With HSE06 hybrid DFT, we obtain for Cs2Na3LiSbAs (#6) a Sb-site bond length averaged over the 6 nearest neighbours of 3.097 Å.

Calculations on Li4Be4AsP3 (#44) with DFT (PBEsol) yield a theoretical minimum direct band gap of 1.399 eV.

With DFT-LDA, we obtain for Cs2CdCl2Br2 (#139) a volume per atom of 32.6 Å^3/atom.

Calculations on MoIr2CuAl4 (#99) with PET-OMat-S (machine-learned potential) yield a volume per atom of 14.0 Å^3/atom.

With HSE06 hybrid DFT, we obtain for LuScAl4S8 (#12) a formation energy from the elements of -1.36 eV/atom.

With DFT (PBEsol), we obtain for WTi2Al (P42/mmc) a volume per atom of 15.6 Å^3/atom.

Calculations on Mg2ZnO3 (#9) ((001)-plane biaxial strain: +2.4%, cell clamped out of plane) with HSE06 hybrid DFT yield a theoretical bandgap energy of 3.88 eV.

With DFT (PBEsol), we obtain for BaCuZnGa (R3m) a minimum optical phonon frequency ω_min at the Γ point (imaginary modes negative) of 62.58 1/cm.

Calculations on Ba2P (#141) (at the lattice parameters of Sr2P) with DFT (PBEsol) yield a ρ_0λ along c of 53.70 10⁻¹⁶ Ω m².

With DFT (PBEsol), we obtain for YLu3Zr2P6 (#38) (under biaxial strain of -0.75% in the (010) plane) a minimum optical phonon frequency ω_min at the Γ point (imaginary modes negative) of 80.52 1/cm.

Calculations on VMnF6 (#148) with r2SCAN+rVV10 (remark: not the ground state) yield a largest on-site spin moment of 4.328 μB.

With DFT-LDA, we obtain for Ba4PI4Br (#12) an orientationally averaged effective hole mass (harmonic average) of 0.883 m_0.

With DFT (PBEsol), we obtain for Ta6W4CuRh (#139) a theoretical bandgap energy of 0.00 eV.

With r2SCAN meta-GGA, we obtain for Be2CuAlTe4 (#121) an orientationally averaged effective hole mass (harmonic average) of 0.332 m_0.

With r2SCAN meta-GGA, we obtain for Ta2NbGa2 (#127) an elastic stiffness constant C33 of 290.0 GPa, an elastic stiffness constant C44 of 144.2 GPa, a ν_VRH of 0.253, a longitudinal wave speed c_L in a polycrystal of 5.373 km/s, a shear sound speed (polycrystalline) of 3.090 km/s and an elastic Debye temperature θ_D of 401.0 K.

Calculations on Y2CuGa (#225) with RPA@r2SCAN yield a formation energy from the elements of -0.49 eV/atom.